Simulation summary

Electron carriers in triclinic HZO (P1̄) was studied in HSE06 with spin–orbit coupling, where its Seebeck coefficient at 900 K and a carrier concentration of 1e+18 cm⁻³ equals -732 uV/K, its Seebeck coefficient at 900 K and a carrier concentration of 1e+19 cm⁻³ equals -534 uV/K, its Seebeck coefficient at 900 K and a carrier concentration of 1e+20 cm⁻³ equals -337 uV/K and its Seebeck coefficient at 900 K and a carrier concentration of 1e+21 cm⁻³ equals -156 uV/K.
Electron carriers in tetragonal SnMgAg₂Se₄ (I4̄) was studied in r2SCAN with spin–orbit coupling (remark: The undoped crystal's own electrons and holes change the coefficient by 10 μV/K or more up to 10¹⁸ per cm³ at 900 K, and the second set's often at heavier doping and lower temperature too. Those values hang on the gap, and on giving electrons and holes the same relaxation time. r2SCAN usually makes a gap too narrow. HSE06 gives these bands a gap of 1.27 eV), where its Seebeck coefficient at 900 K and a carrier concentration of 1e+18 cm⁻³ equals -362 uV/K, its Seebeck coefficient at 900 K and a carrier concentration of 1e+19 cm⁻³ equals -205 uV/K and its Seebeck coefficient at 900 K and a carrier concentration of 1e+20 cm⁻³ equals -88 uV/K.
Holes in the valence band of Ruddlesden–Popper Sn₂Ba₃O₇ was studied in r2SCAN with spin–orbit coupling, where its Seebeck coefficient at 900 K and a carrier concentration of 1e+18 cm⁻³ equals 860 uV/K, its Seebeck coefficient at 900 K and a carrier concentration of 1e+19 cm⁻³ equals 662 uV/K, its Seebeck coefficient at 900 K and a carrier concentration of 1e+20 cm⁻³ equals 464 uV/K and its Seebeck coefficient at 900 K and a carrier concentration of 1e+21 cm⁻³ equals 267 uV/K.
Within r2SCAN with spin–orbit coupling, holes in AlNbO4 (C2/m) (remark: The holes are so heavy that they may hop rather than move in bands, which the calculation assumes) is found to have a Seebeck coefficient at 900 K and a carrier concentration of 1e+18 cm⁻³ of 791 uV/K, a Seebeck coefficient at 900 K and a carrier concentration of 1e+19 cm⁻³ of 593 uV/K, a Seebeck coefficient at 900 K and a carrier concentration of 1e+20 cm⁻³ of 394 uV/K and a Seebeck coefficient at 900 K and a carrier concentration of 1e+21 cm⁻³ of 193 uV/K.
Within HSE06 with spin–orbit coupling, electrons in K3ScSi2O7 (P63/mmc) is found to have a Seebeck coefficient at 900 K and a carrier concentration of 1e+18 cm⁻³ of -572 uV/K, a Seebeck coefficient at 900 K and a carrier concentration of 1e+19 cm⁻³ of -375 uV/K, a Seebeck coefficient at 900 K and a carrier concentration of 1e+20 cm⁻³ of -186 uV/K and a Seebeck coefficient at 900 K and a carrier concentration of 1e+21 cm⁻³ of -53 uV/K.
Electrons in SrMg2Sb2 (P-3m1) was studied in r2SCAN with spin–orbit coupling, where its Seebeck coefficient at 900 K and a carrier concentration of 1e+18 cm⁻³ equals -648 uV/K, its Seebeck coefficient at 900 K and a carrier concentration of 1e+19 cm⁻³ equals -457 uV/K, its Seebeck coefficient at 900 K and a carrier concentration of 1e+20 cm⁻³ equals -263 uV/K and its Seebeck coefficient at 900 K and a carrier concentration of 1e+21 cm⁻³ equals -93 uV/K.
Holes in the valence band of tetragonal Cd₄TeSe₂S (I4̄2m) was studied in HSE06 with spin–orbit coupling, where its Seebeck coefficient at 900 K and a carrier concentration of 1e+18 cm⁻³ equals 669 uV/K, its Seebeck coefficient at 900 K and a carrier concentration of 1e+19 cm⁻³ equals 472 uV/K, its Seebeck coefficient at 900 K and a carrier concentration of 1e+20 cm⁻³ equals 280 uV/K and its Seebeck coefficient at 900 K and a carrier concentration of 1e+21 cm⁻³ equals 121 uV/K.
Holes in YInWO6 (P42nm) was studied in r2SCAN with spin–orbit coupling, where its Seebeck coefficient at 900 K and a carrier concentration of 1e+18 cm⁻³ equals 748 uV/K, its Seebeck coefficient at 900 K and a carrier concentration of 1e+19 cm⁻³ equals 550 uV/K, its Seebeck coefficient at 900 K and a carrier concentration of 1e+20 cm⁻³ equals 353 uV/K and its Seebeck coefficient at 900 K and a carrier concentration of 1e+21 cm⁻³ equals 168 uV/K.
Within HSE06 with spin–orbit coupling, electron carriers in monoclinic Sn₂Te₅ (C2/m) is found to have a Seebeck coefficient at 900 K and a carrier concentration of 1e+18 cm⁻³ of 30 uV/K, a Seebeck coefficient at 900 K and a carrier concentration of 1e+19 cm⁻³ of -254 uV/K, a Seebeck coefficient at 900 K and a carrier concentration of 1e+20 cm⁻³ of -219 uV/K and a Seebeck coefficient at 900 K and a carrier concentration of 1e+21 cm⁻³ of -107 uV/K.
Within r2SCAN with spin–orbit coupling, electron carriers in monoclinic Nb₃InO₉ (P2₁) is found to have a Seebeck coefficient at 900 K and a carrier concentration of 1e+18 cm⁻³ of -688 uV/K, a Seebeck coefficient at 900 K and a carrier concentration of 1e+19 cm⁻³ of -490 uV/K, a Seebeck coefficient at 900 K and a carrier concentration of 1e+20 cm⁻³ of -296 uV/K and a Seebeck coefficient at 900 K and a carrier concentration of 1e+21 cm⁻³ of -126 uV/K.
Electron carriers in rhombohedral AuLaTeS (R3̄m) was studied in r2SCAN with spin–orbit coupling (remark: The undoped crystal's own electrons and holes change the coefficient by 10 μV/K or more up to 10¹⁹ per cm³ at 300 K, up to 10¹⁹ at 600 K and up to 10¹⁹ at 900 K, and the second set's often at heavier doping and lower temperature too. Those values hang on the gap, and on giving electrons and holes the same relaxation time. r2SCAN can close a real gap), where its Seebeck coefficient at 900 K and a carrier concentration of 1e+18 cm⁻³ equals -34 uV/K, its Seebeck coefficient at 900 K and a carrier concentration of 1e+19 cm⁻³ equals -48 uV/K and its Seebeck coefficient at 900 K and a carrier concentration of 1e+20 cm⁻³ equals -65 uV/K.
Within r2SCAN with spin–orbit coupling, electrons in Mg2PdO4 (Cmmm) is found to have a Seebeck coefficient at 900 K and a carrier concentration of 1e+18 cm⁻³ of -774 uV/K, a Seebeck coefficient at 900 K and a carrier concentration of 1e+19 cm⁻³ of -576 uV/K, a Seebeck coefficient at 900 K and a carrier concentration of 1e+20 cm⁻³ of -378 uV/K and a Seebeck coefficient at 900 K and a carrier concentration of 1e+21 cm⁻³ of -189 uV/K.
Within HSE06 with spin–orbit coupling, electron carriers in tetragonal Mg₅TeSe₄ (I4̄m2) is found to have a Seebeck coefficient at 900 K and a carrier concentration of 1e+18 cm⁻³ of -441 uV/K, a Seebeck coefficient at 900 K and a carrier concentration of 1e+19 cm⁻³ of -248 uV/K and a Seebeck coefficient at 900 K and a carrier concentration of 1e+20 cm⁻³ of -90 uV/K.
Holes in the valence band of tetragonal Sc₂SrBa₂O₆ (I4/mmm) was studied in r2SCAN with spin–orbit coupling, where its Seebeck coefficient at 900 K and a carrier concentration of 1e+18 cm⁻³ equals 701 uV/K, its Seebeck coefficient at 900 K and a carrier concentration of 1e+19 cm⁻³ equals 503 uV/K, its Seebeck coefficient at 900 K and a carrier concentration of 1e+20 cm⁻³ equals 308 uV/K and its Seebeck coefficient at 900 K and a carrier concentration of 1e+21 cm⁻³ equals 144 uV/K.
Within r2SCAN with spin–orbit coupling, electron carriers in cubic AlCoMnTa (F4̄3m) (remark: The undoped crystal's own electrons and holes change the coefficient by 10 μV/K or more up to 10¹⁹ per cm³ at 600 K and up to 10²⁰ at 900 K, and the second set's often at heavier doping and lower temperature too. Those values, of which some even have their sign reversed, hang on the gap, and on giving electrons and holes the same relaxation time. HSE06 gives these bands a gap of 1.33 eV) is found to have a Seebeck coefficient at 900 K and a carrier concentration of 1e+18 cm⁻³ of 23 uV/K, a Seebeck coefficient at 900 K and a carrier concentration of 1e+19 cm⁻³ of -8 uV/K, a Seebeck coefficient at 900 K and a carrier concentration of 1e+20 cm⁻³ of -252 uV/K and a Seebeck coefficient at 900 K and a carrier concentration of 1e+21 cm⁻³ of -285 uV/K.
Holes in the valence band of cubic aluminum trifluoride (Im3̄) was studied in r2SCAN with spin–orbit coupling (remark: The holes are so heavy that they may hop rather than move in bands, which the calculation assumes), where its Seebeck coefficient at 900 K and a carrier concentration of 1e+18 cm⁻³ equals 903 uV/K, its Seebeck coefficient at 900 K and a carrier concentration of 1e+19 cm⁻³ equals 705 uV/K, its Seebeck coefficient at 900 K and a carrier concentration of 1e+20 cm⁻³ equals 506 uV/K and its Seebeck coefficient at 900 K and a carrier concentration of 1e+21 cm⁻³ equals 307 uV/K.